When MgZnO2 (Pmc21) with Ce on 6.25% of the Mg sites (1.3×10²¹ cm⁻³) (ordered alloy, periodic array of neutral dopants, at the undoped r2SCAN lattice, no spin-orbit coupling) is calculated with r2SCAN (remark: not checked against measurements; dopant states pin the Fermi level, so the carrier count is an estimate), the mean energy of the lowest majority-spin Ce f level in the conduction band (above the valence band edge) is 3.35 eV, the bottom of the lowest majority-spin Ce f level in the conduction band (above the valence band edge) is 3.33 eV, the top of the lowest majority-spin Ce f level in the conduction band (above the valence band edge) is 3.36 eV, the filling of the lowest majority-spin Ce f level in the conduction band is 100 % and the share on Ce of the lowest majority-spin Ce f level in the conduction band is 92 %.